First-principles data

| Crystal | Symmetry | Case | Method | Remark | Result |
|---|---|---|---|---|---|
| LiIrGa2 | Fm-3m | - | GGA-PBEsol | not checked against measurements | ρ₀λ product (constant mean free path approximation) 8.07 ×10⁻¹⁶ Ω m² |
| Cu3Au-type HfIr3 | - | - | LAK | not checked against measurements | ρ₀λ product (constant mean free path approximation) 8.86 ×10⁻¹⁶ Ω m² |
| Pd5GaAs | P4/mmm | r2SCAN structure | r²SCAN | - | ρ₀λ product along a (constant mean free path approximation) 41.1 ×10⁻¹⁶ Ω m²; resistivity–mean free path product for transport along c, constant-λ approximation 31.6 ×10⁻¹⁶ Ω m²; ρλ (constant λ, from direction-averaged σ) 37.3 ×10⁻¹⁶ Ω m² |
| Sc2Rh5GaB2 | P4/mbm | r2SCAN structure | LAK | - | ρ₀λ product along a (constant mean free path approximation) 41.3 ×10⁻¹⁶ Ω m²; resistivity–mean free path product for transport along c, constant-λ approximation 19.1 ×10⁻¹⁶ Ω m²; ρλ (constant λ, from direction-averaged σ) 29.8 ×10⁻¹⁶ Ω m² |
| MoPt2 | Immm | - | TASK | not checked against measurements; the lattice has imaginary phonons at 295 K in one or more functionals | ρ₀λ product along a (constant mean free path approximation) 5.09 ×10⁻¹⁶ Ω m²; ρ₀λ product along b (constant mean free path approximation) 10.5 ×10⁻¹⁶ Ω m²; resistivity–mean free path product for transport along c, constant-λ approximation 15.0 ×10⁻¹⁶ Ω m²; ρλ averaged over directions at constant λ 8.37 ×10⁻¹⁶ Ω m² |
| CaZn2 | Imma | r2SCAN structure, axes a < b < c | HSE06 | - | ρ₀λ product along a (constant mean free path approximation) 13.6 ×10⁻¹⁶ Ω m²; ρ₀λ product along b (constant mean free path approximation) 16.4 ×10⁻¹⁶ Ω m²; resistivity–mean free path product for transport along c, constant-λ approximation 14.4 ×10⁻¹⁶ Ω m²; ρλ (constant λ, from direction-averaged σ) 14.7 ×10⁻¹⁶ Ω m² |
| SrMgIn3 | I-4m2 | r2SCAN structure | r2SCAN + SOC | - | ρ₀λ product along a (constant mean free path approximation) 20.9 ×10⁻¹⁶ Ω m²; resistivity–mean free path product for transport along c, constant-λ approximation 45.6 ×10⁻¹⁶ Ω m²; ρλ (constant λ, from direction-averaged σ) 25.5 ×10⁻¹⁶ Ω m² |
| AuCu3-type ScIn3 | - | r2SCAN structure | HSE06 | - | ρ₀λ product (constant mean free path approximation) 11.0 ×10⁻¹⁶ Ω m² |
| NbOsTe4 | Pmn21 | r2SCAN structure, axes a < b < c | GGA-PBEsol | without dispersion, so weakly bound layers or chains may lie too far apart | ρ₀λ product along a (constant mean free path approximation) 28.8 ×10⁻¹⁶ Ω m²; ρ₀λ product along b (constant mean free path approximation) 99.3 ×10⁻¹⁶ Ω m²; resistivity–mean free path product for transport along c, constant-λ approximation 158 ×10⁻¹⁶ Ω m²; ρλ (constant λ, from direction-averaged σ) 58.7 ×10⁻¹⁶ Ω m² |
| FeB-type YNi | - | r2SCAN structure, axes b < c < a | GGA-PBEsol | - | ρ₀λ product along a (constant mean free path approximation) 13.5 ×10⁻¹⁶ Ω m²; ρ₀λ product along b (constant mean free path approximation) 12.0 ×10⁻¹⁶ Ω m²; resistivity–mean free path product for transport along c, constant-λ approximation 23.8 ×10⁻¹⁶ Ω m²; ρλ (constant λ, from direction-averaged σ) 15.0 ×10⁻¹⁶ Ω m² |
| La2Ni5C3 | P4/mbm | r2SCAN structure | r²SCAN | - | ρ₀λ product along a (constant mean free path approximation) 79.5 ×10⁻¹⁶ Ω m²; resistivity–mean free path product for transport along c, constant-λ approximation 74.1 ×10⁻¹⁶ Ω m²; ρλ (constant λ, from direction-averaged σ) 77.6 ×10⁻¹⁶ Ω m² |
| theta-CuGa2 | P4/mmm | r2SCAN structure | GGA-PBEsol | - | ρ₀λ product along a (constant mean free path approximation) 8.80 ×10⁻¹⁶ Ω m²; resistivity–mean free path product for transport along c, constant-λ approximation 11.9 ×10⁻¹⁶ Ω m²; ρλ (constant λ, from direction-averaged σ) 9.64 ×10⁻¹⁶ Ω m² |
| L21 Ni2ZrSn | - | r2SCAN structure | LAK | - | ρ₀λ product (constant mean free path approximation) 14.2 ×10⁻¹⁶ Ω m² |
| LaRu4B4 | P4_2/n | r2SCAN structure | r2SCAN + SOC | - | ρ₀λ product along a (constant mean free path approximation) 22.2 ×10⁻¹⁶ Ω m²; resistivity–mean free path product for transport along c, constant-λ approximation 14.3 ×10⁻¹⁶ Ω m²; ρλ (constant λ, from direction-averaged σ) 18.7 ×10⁻¹⁶ Ω m² |
| Sc4Ir7Ge6 | Im-3m | r2SCAN structure | LAK | - | ρ₀λ product (constant mean free path approximation) 24.9 ×10⁻¹⁶ Ω m² |
| LuRhSn | P-62m | r2SCAN structure | GGA-PBEsol | - | ρ₀λ product along a (constant mean free path approximation) 22.2 ×10⁻¹⁶ Ω m²; resistivity–mean free path product for transport along c, constant-λ approximation 12.5 ×10⁻¹⁶ Ω m²; ρλ (constant λ, from direction-averaged σ) 17.7 ×10⁻¹⁶ Ω m² |
| K2Hg7 | P-3m1 | r2SCAN structure | GGA-PBEsol | - | ρ₀λ product along a (constant mean free path approximation) 23.3 ×10⁻¹⁶ Ω m²; resistivity–mean free path product for transport along c, constant-λ approximation 24.2 ×10⁻¹⁶ Ω m²; ρλ (constant λ, from direction-averaged σ) 23.6 ×10⁻¹⁶ Ω m² |
| Heusler Rh2CuSn | Fm-3m | r2SCAN structure | LAK | - | ρ₀λ product (constant mean free path approximation) 13.4 ×10⁻¹⁶ Ω m² |
| B2 TiRe | - | - | LAK | not checked against measurements | ρ₀λ product (constant mean free path approximation) 6.20 ×10⁻¹⁶ Ω m² |
| fluorite-type AuGa2 | - | - | r²SCAN | not checked against measurements | ρ₀λ product (constant mean free path approximation) 10.5 ×10⁻¹⁶ Ω m² |
| Cu3SbS4 | Pmn21 | r2SCAN structure, axes c < b < a | GGA-PBEsol | its Fermi surface is small, so slight doping could change this greatly; it has a gap, or nearly one, in some functional, so may be no metal | ρ₀λ product along a (constant mean free path approximation) 176 ×10⁻¹⁶ Ω m²; ρ₀λ product along b (constant mean free path approximation) 288 ×10⁻¹⁶ Ω m²; resistivity–mean free path product for transport along c, constant-λ approximation 330 ×10⁻¹⁶ Ω m²; ρλ (constant λ, from direction-averaged σ) 246 ×10⁻¹⁶ Ω m² |
| Hf3Te2 | I4/mmm | r2SCAN structure | HSE06 | without dispersion, so weakly bound layers or chains may lie too far apart | ρ₀λ product along a (constant mean free path approximation) 19.6 ×10⁻¹⁶ Ω m²; resistivity–mean free path product for transport along c, constant-λ approximation 259 ×10⁻¹⁶ Ω m²; ρλ (constant λ, from direction-averaged σ) 28.4 ×10⁻¹⁶ Ω m² |
| CsRh2As2 | I4/mmm | r2SCAN structure | r2SCAN + SOC | - | ρ₀λ product along a (constant mean free path approximation) 19.4 ×10⁻¹⁶ Ω m²; resistivity–mean free path product for transport along c, constant-λ approximation 179 ×10⁻¹⁶ Ω m²; ρλ (constant λ, from direction-averaged σ) 27.5 ×10⁻¹⁶ Ω m² |
| SrAg5 | P6/mmm | r2SCAN structure | GGA-PBEsol | - | ρ₀λ product along a (constant mean free path approximation) 14.8 ×10⁻¹⁶ Ω m²; resistivity–mean free path product for transport along c, constant-λ approximation 8.48 ×10⁻¹⁶ Ω m²; ρλ (constant λ, from direction-averaged σ) 11.9 ×10⁻¹⁶ Ω m² |
| TiAs2 (titanium diarsenide) | Pnnm | r2SCAN structure, axes c < a < b | GGA-PBEsol | - | ρ₀λ product along a (constant mean free path approximation) 106 ×10⁻¹⁶ Ω m²; ρ₀λ product along b (constant mean free path approximation) 39.1 ×10⁻¹⁶ Ω m²; resistivity–mean free path product for transport along c, constant-λ approximation 54.3 ×10⁻¹⁶ Ω m²; ρλ (constant λ, from direction-averaged σ) 56.2 ×10⁻¹⁶ Ω m² |
| Ca3Al2Ge2 | Immm | r2SCAN structure, axes a < b < c | r²SCAN | - | ρ₀λ product along a (constant mean free path approximation) 23.2 ×10⁻¹⁶ Ω m²; ρ₀λ product along b (constant mean free path approximation) 31.1 ×10⁻¹⁶ Ω m²; resistivity–mean free path product for transport along c, constant-λ approximation 295 ×10⁻¹⁶ Ω m²; ρλ (constant λ, from direction-averaged σ) 38.1 ×10⁻¹⁶ Ω m² |
| CsCl-type ruthenium monoaluminide | - | r2SCAN structure | r²SCAN | - | ρ₀λ product (constant mean free path approximation) 5.57 ×10⁻¹⁶ Ω m² |
| ZrCu2P2 | P-3m1 | r2SCAN structure | HSE06 | - | ρ₀λ product along a (constant mean free path approximation) 60.8 ×10⁻¹⁶ Ω m²; resistivity–mean free path product for transport along c, constant-λ approximation 36.9 ×10⁻¹⁶ Ω m²; ρλ (constant λ, from direction-averaged σ) 50.0 ×10⁻¹⁶ Ω m² |
| IrTe2 (iridium ditelluride) | P-3m1 | r2SCAN structure | r²SCAN | without dispersion, so weakly bound layers or chains may lie too far apart | ρ₀λ product along a (constant mean free path approximation) 11.8 ×10⁻¹⁶ Ω m²; resistivity–mean free path product for transport along c, constant-λ approximation 23.2 ×10⁻¹⁶ Ω m²; ρλ (constant λ, from direction-averaged σ) 14.1 ×10⁻¹⁶ Ω m² |
| Zr3Ga5 | Cmcm | r2SCAN structure, axes b < a < c | GGA-PBEsol | - | ρ₀λ product along a (constant mean free path approximation) 25.1 ×10⁻¹⁶ Ω m²; ρ₀λ product along b (constant mean free path approximation) 24.8 ×10⁻¹⁶ Ω m²; resistivity–mean free path product for transport along c, constant-λ approximation 20.6 ×10⁻¹⁶ Ω m²; ρλ (constant λ, from direction-averaged σ) 23.3 ×10⁻¹⁶ Ω m² |
| C15 LaNi2 | Fd-3m | r2SCAN structure | GGA-PBEsol | - | ρ₀λ product (constant mean free path approximation) 15.9 ×10⁻¹⁶ Ω m² |
| Li2AuSn | F-43m | r2SCAN structure | HSE06 | - | ρ₀λ product (constant mean free path approximation) 11.9 ×10⁻¹⁶ Ω m² |